Calculated properties

| Formula | Space group | System | Method | Remark | Result | experimental value |
|---|---|---|---|---|---|---|
| GaBP$_2$ | P3m1 | - | SevenNet-l3i5 (machine-learned potential) | - | C$_{44}$ 46.07 GPa; ν$_{VRH}$ 0.273; empirically estimated Vickers hardness 7.593 GPa; speed of sound (longitudinal, polycrystalline) 6.509 km/s; polycrystalline shear wave velocity 3.640 km/s; θ$_D$ from the mean sound velocity 482.9 K | - |
| GaNiIrAl | F-43m | - | RPA@r2SCAN | doubtful: it includes the strain energy of another functional's geometry | ΔE$_f$ -0.57 eV atom⁻¹ | - |
| Cu3Au-type Pt$_3$V | - | +2% biaxial strain in the (001) plane | DFT (PBEsol) | - | electronic DOS in a window of about ±0.2 eV centered on the Fermi energy 1.102 states/eV per atom; near-E$_F$ spin polarization 74.37 %; largest on-site spin moment 1.399 Bohr magnetons; strain-induced change in total energy 12.82 meV atom⁻¹; mean in-plane stress σ$_∥$ (positive = tensile) 6.808 GPa | unstrained Pt3V (phase not stated): ordered moment 1 μB (for V, 1.7 K, atomically ordered) |
| C$_5$H$_3$IN$_2$O$_2$ | P1 | at 4 GPa | r2SCAN+D3(BJ)-ATM+SOC | - | hole conductivity effective mass (directional harmonic mean) 1.102 m_0 | - |
| Ag$_5$Ta | C2/m | - | hybrid DFT (HSE06) | - | volume per atom 17.5 Å3/atom | - |
| GaAlZn$_2$Rh$_8$Sc$_4$ | I4/mmm | - | PET-OMat-S (machine-learned potential) | - | bulk modulus 152 GPa | - |
| SnVTiS$_6$ | R3 | - | DFT-LDA | - | electronic DOS in a window of about ±0.2 eV centered on the Fermi energy 0.291 states/eV per atom | - |
| AlCr$_2$Ta$_2$C$_3$ | P6$_3$/mmc | +1% biaxial strain in the (0001) plane, other dimensions held | DFT (r2SCAN) | - | net magnetization 0.38 Bohr magnetons per atom | - |
| PtNi$_3$Ti$_3$Sb$_4$ | Cm | - | SevenNet-0 (machine-learned potential) | - | polycrystalline shear modulus in the Voigt-Reuss-Hill approximation 31.21 GPa; VRH-averaged elastic modulus E 84.90 GPa; ν$_{VRH}$ 0.360; speed of sound (longitudinal, polycrystalline) 4.286 km/s; polycrystalline shear wave velocity 2.004 km/s; θ$_D$ from the mean sound velocity 249.7 K | - |
| MoTi$_3$ | Cmcm | - | DFT (PBEsol) | doubtful: the average over energy may be far from the value at the Fermi level itself, and can even change the other way | electronic DOS in a window of about ±0.2 eV centered on the Fermi energy 1.416 states/eV per atom | - |
| SnCoFe$_2$ | F-43m | - | DFT (PBEsol) | - | ΔE$_f$ 0.02 eV atom⁻¹ | - |
| Ir$_4$FeMg$_2$Ge$_3$ | P-4m2 | - | DFT (r2SCAN) | - | electronic DOS in a window of about ±0.2 eV centered on the Fermi energy 0.383 states/eV per atom; near-E$_F$ spin polarization -4.69 %; largest on-site spin moment 3.158 Bohr magnetons | - |